| Crystal | Symmetry | System | Functional | Remark | Result |
|---|---|---|---|---|---|
| a 5-layer stack of GaSe in AbbA BccB AbbA BccB AbbA stacking | - | sites lettered from the bottom, anions in capitals | optB86b-vdW | not checked against measurements | separation of the closest atomic planes of layers 1 and 2 (numbered bottom to top) 3.216 angstrom; separation of the closest atomic planes of layers 2 and 3 (numbered bottom to top) 3.210 angstrom; separation of the closest atomic planes of layers 3 and 4 (numbered bottom to top) 3.210 angstrom; separation of the closest atomic planes of layers 4 and 5 (numbered bottom to top) 3.216 angstrom |
| Ni(CO)2 adsorbed on Ni/Si-terminated NiSi(010) (axes b < a < c) | - | - | RPBE//rev-vdW-DF2 | the same calculation in rev-vdW-DF2 missed its lab check | formation energy w.r.t. Ni(s) + CH<sub>4</sub>(g) + H<sub>2</sub>O(g) + H<sub>2</sub>(g) 3.05 eV |
| a-SiO<sub>2</sub> with CH<sub>3</sub> bonded to surface Si at 4.1 groups/nm² | - | Cl atom (bonded to Si of the surface) of reacted ZrCl4 (split into Cl3Zr (on O) and Cl (on Si)), 0.69 nm⁻² coverage | r2SCAN+rVV10 | one small patch, and a learned potential made the glass; other products may be lower | adsorbate–surface Cl–Si bond length 2.05 angstrom; height above the topmost non-hydrogen atom of the adsorbate-free surface -0.4 angstrom |
| Si | Fd-3m | In on Si's site at the 30° Shockley partial, Burgers vector 1/6⟨112⟩, line along ⟨110⟩, glide plane (111), core structure: glide set, with its core atoms paired along the line, one defect per 15.4 Å of line | HSE06 on r2SCAN geometries | the same calculation in r2SCAN missed its lab check | defect–dislocation binding energy at E<sub>F</sub> = E<sub>V</sub> + 0.16 eV, positive for attraction 0.71 eV; defect–dislocation binding energy at E<sub>F</sub> = E<sub>V</sub> + 1.11 eV, positive for attraction 0.52 eV |
| amorphous ternary oxide containing gallium and zinc in a mole ratio of 1 to 1 | - | O atom (neighbours Ga at 1.84 Å (which has 3 O), Zn at 1.92 Å (4 O), Zn at 1.95 Å (4 O); 3.33 Å from the defect) at an O vacancy holding one H (charge 0; as H on metal; the missing O was bonded to 2 Ga and 1 Zn; nearest metals Ga at 1.6 Å, Ga at 2.0 Å, Zn at 2.2 Å, Ga at 3.3 Å and Ga at 3.5 Å) | r2SCAN | not checked against measurements; a learned potential made the glass; it may ionize in a larger cell; this form is never the stable one in HSE06 | contact hyperfine parameter for O-17 -68.1 MHz; smallest-magnitude principal component of the oxygen-17 hyperfine interaction -58.3 MHz; intermediate-magnitude principal value of the ¹⁷O hyperfine tensor -58.5 MHz; oxygen-17 principal hyperfine parameter A of largest magnitude -87.5 MHz |
| bare Ru(0001) | - | reaction Ru(EtCp)2 → C14H17Ru* + H* (by C-H scission; Ru(EtCp)2 = bis(ethylcyclopentadienyl)ruthenium) at a full inhibitor layer of acetic acid (bound by AcOH → C2H3O2* + ½ H2; 7.6 per nm²), less one molecule per cell,, 1.57 nm² cell, gas at 10 Pa | transition-state theory on r2SCAN+rVV10 | not checked against measurements; with estimated vibrations | E<sub>a</sub>(from adsorbed state, 250 °C) in the Arrhenius rate law 0.77 eV; base-10 logarithm of the Arrhenius A factor for reaction from the adsorbed precursor state in s⁻¹ at 250 °C 12.8; log k (base 10, k in s⁻¹) for the surface reaction from the adsorbed state at 250 °C 5.4; log10 of the back-reaction rate constant in s⁻¹ at 250 °C 7.1; log10 of the reactive sticking probability at 250 °C -7.6 |
| clean Mo(110) | - | Cl atom (bonded to 3 Mo of the surface; one of 3 alike) of the adsorbed product of the step MoCl3* → MoCl2* + Cl* (earlier: MoCl5 dissociates at its bond to Cl, then the fragment gives Cl to the face), 0.89 nm⁻² coverage | r2SCAN ΔSCF on r2SCAN+rVV10 geometries | its lab check passed, but had no case like this; the product may have lower forms | E<sub>B</sub>(Cl 2p3/2) (E<sub>F</sub> = 0, calibrated to one experimental line) 199.34 eV |
| CH<sub>3</sub>C(N)CHO* → CH<sub>3</sub>C(N)CO* + H* on Cu(111) | - | - | harmonic transition-state theory on RPBE//rev-vdW-DF2 | - | log10 of the rate constant of the forward reaction in s⁻¹ at 200 °C 3.2; log10 of the rate constant of the forward reaction in s⁻¹ at 300 °C 5.0; log10 of the rate constant of the forward reaction in s⁻¹ at 400 °C 6.3; log10 of the reverse reaction rate per site in s⁻¹ at unit coverages and 300 °C 9.5 |
| low-density a-InGaZnO<sub>4</sub> (ρ = 5.53 g/cm³) | - | Ga atom (bonded to 4 O; 3.93 Å from the defect) at an O vacancy holding one H (charge -1; as H on metal; the missing O was bonded to 1 In, 1 Ga and 2 Zn; nearest metals Zn at 1.9 Å, Ga at 1.9 Å, In at 2.3 Å, Zn at 2.4 Å and Ga at 3.5 Å) | LAK on r2SCAN geometries | such values missed their lab check; a learned potential made the glass; it may ionize in a larger cell; metals trap two of the electrons, and in HSE06 such forms are almost never as stable as charge +1 | ⁷¹Ga quadrupole coupling C_Q (eQV_zz/h) -14.1 MHz |
| columnar-ordered Sc-substituted wurtzite GaN (Sc on 50% of cation sites, filled columns parallel to the c axis) | - | unstressed, Ga<sub>24</sub>Sc<sub>24</sub>N<sub>48</sub> simulation cell, collective (uniform) polarization switching through a layered hexagonal intermediate structure | r2SCAN+rVV10 | this method missed its lab check; real films switch at far lower fields | forward intrinsic coercive field (maximum-slope estimate from the switching path) 10.7 MV/cm; intrinsic E<sub>c</sub> from the steepest slope of the path (backward) 10.7 MV/cm |
| clean W(110) | - | triethylaluminium adsorbed on a full inhibitor layer of (dimethylamino)trimethylsilane (bound by SiMe3(NMe2) → SiC5H14N* + ½ H2; 2.0 per nm²), surface cell area 1.48 nm², p = 10 Pa | transition-state theory on r2SCAN+rVV10 | not checked against measurements; with estimated vibrations | log10 of the equilibrium fractional coverage of the molecular (non-dissociated) precursor state at 250 °C, ignoring its reactions -7.8 |
| slab model of the monoclinic ZrO<sub>2</sub> (010) surface (P21/c, free-standing, 6 cation layers) | - | 2×1 surface cell, no adsorbates | HSE06 on r2SCAN+rVV10 geometries | not checked against measurements | surface energy γ (mean of both faces) 1.30 J/m²; relative energy with the bulk monoclinic (P21/c) phase set to zero 361.3 meV per cation; absolute electrostatic potential energy difference between the vacuum regions on either side of the slab 0.00 eV |
| orthorhombic Ga | No. 63 | (010) surface orientation, [100] transport direction, no grain boundaries, purely diffuse surface scattering | r2SCAN + a Boltzmann size-effect model | not checked against measurements; the lattice has imaginary phonons at 295 K in one or more functionals | line resistivity at 295 K (5 nm CD, aspect ratio 1) 23.7 μΩ·cm; line resistivity at 295 K (10 nm CD, aspect ratio 1) 18.2 μΩ·cm; line resistivity at 295 K (20 nm CD, aspect ratio 1) 15.3 μΩ·cm |
| rock salt MgO | - | carbon substituting for oxygen, net charge +4 e | r2SCAN | such values missed their lab check, which had only other elements; the frozen core may make Mg's shifts 10 to 20% too large | initial-state chemical shift of the Mg 2p binding energy with respect to the defect-free host, averaged over 3 atoms located 2.1 Å from the center of the defect 1.95 eV; initial-state chemical shift of the Mg 2p binding energy with respect to the defect-free host, averaged over 3 atoms located 2.9 Å from the center of the defect 1.61 eV; initial-state Mg 2p core-level shift ΔE<sub>B</sub> with respect to the perfect crystal for the atom at 3.1 Å from the defect centre 1.76 eV |
| gaseous ZrOI⁺ | - | singlet, cation of: iodooxozirconium | ωB97X-D3(BJ) | - | ZPE 0.095 eV |
| gaseous ZrCl2(OtBu) | - | name: (tert-butoxo)dichlorozirconium | ωB97X-D3(BJ) | - | Zr–Cl interatomic distance (central atom to ligand) 2.361 angstrom; Zr-O internuclear distance 1.880 angstrom; Cl-Zr-Cl bond angle 124 degrees; θ(Cl–Zr–O) 118 degrees |